Computed values

[transition-state theory on ωB97M-V//r2SCAN+rVV10] monoclinic HfO₂(001) after amination to coverages of 3.8 nm⁻² bridging NH₂ and 3.8 nm⁻² bridging OH, reaction Ru(tmm)(CO)3 → Ru(tmm)(CO)2* + CO (Ru(tmm)(CO)3 = tricarbonyl(trimethylenemethane)ruthenium), A = 1.06 nm², P = 10 Pa (remark: r2SCAN+rVV10 missed its lab check on sticking probabilities; a lower path may exist; a lower, reacted state exists; the slab has a lower form): common logarithm of the net per-site reaction rate in s⁻¹ at 150 °C, competition from other reactions ignored = -9.6, common logarithm of the net per-site reaction rate in s⁻¹ at 250 °C, competition from other reactions ignored = -7.7, common logarithm of the net per-site reaction rate in s⁻¹ at 350 °C, competition from other reactions ignored = -6.4, common logarithm of the net per-site reaction rate in s⁻¹ at 450 °C, competition from other reactions ignored = -5.5
[r2SCAN+rVV10] clean (100) surface of TiN, reaction ZrCp(NMe2)3 → Zr(NMe2)3* + C5H5* (ZrCp(NMe2)3 = (cyclopentadienyl)tris(dimethylamido)zirconium), 1.16 nm² supercell (remark: this method missed its lab check on barriers; crowded by its periodic images; from a constrained structure, not a true saddle): E_TS − E_IS, with the adsorbed state as initial state (IS) = 1.19 eV